Computed values

r²SCAN predicts that TiTa₂Al₉ in C2/m has an atomic volume of 15.6 Å³/atom. GLLB-SC gives AlBN2 in Amm2 a computed band-gap energy of 5.56 eV. HSE06@PBE gives a (112̄0) slab of rhombohedral lithium niobate in R3c (10.3 Å thick film) a computed band-gap energy of 5.05 eV. Experimentally, bulk LiNbO3 (R3c) has a band gap of 4.0 eV (approximate). PBE+D3(BJ) predicts that a sheet of SnGeBi4Te8 in Cm (1 layer) has a cleavage energy Ecl of 0.48 J/m^2.